LiHf2Re [Fm-3m], (111) surface by BEEF-vdW, on RPBE's structures -> energy of adsorption E_ad of hydrogen at the BEEF-vdW level -0.78 eV
Al2FeZr6 [P-62m], (11-20) surface by BEEF-vdW, on RPBE's structures -> energy of adsorption E_ad of hydrogen at the BEEF-vdW level -1.09 eV
NbNi4 [I4/m], (121) surface, slab: large by BEEF-vdW, on RPBE's structures -> energy of adsorption E_ad of hydrogen at the BEEF-vdW level -0.52 eV, energy of adsorption E_ad of sulfur at the BEEF-vdW level -2.37 eV, hydrogen adsorption energy minus sulfur adsorption energy with the BEEF-vdW functional 1.85 eV
Ca3LaPd4 [P4/mmm], (104) surface by BEEF-vdW, on RPBE's structures -> energy of adsorption E_ad of hydrogen at the BEEF-vdW level -0.32 eV
CGaTa2 MAX phase, (10-11) surface, slab: large by BEEF-vdW, on RPBE's structures -> energy of adsorption E_ad of hydrogen at the BEEF-vdW level -1.40 eV
parkerite-type Bi2Rh3S2, (001) surface by BEEF-vdW, on RPBE's structures -> energy of adsorption E_ad of hydrogen at the BEEF-vdW level 0.46 eV, BEEF-vdW-computed energy of adsorption for OOH 3.64 eV, ΔΔE_ads(H − OOH) from DFT with BEEF-vdW -3.18 eV
Ir2LiO6 [P321], (10-10) surface by BEEF-vdW, on RPBE's structures -> energy of adsorption E_ad of hydrogen at the BEEF-vdW level -1.32 eV, energy of adsorption E_ad of sulfur at the BEEF-vdW level -1.45 eV, hydrogen adsorption energy minus sulfur adsorption energy with the BEEF-vdW functional 0.13 eV
Th2Au2In [P4/mbm], (201) surface by BEEF-vdW, on RPBE's structures -> energy of adsorption E_ad of hydrogen at the BEEF-vdW level -0.59 eV, BEEF-vdW-computed energy of adsorption for CO -1.89 eV, ΔΔE_ads(H − CO) from DFT with BEEF-vdW 1.30 eV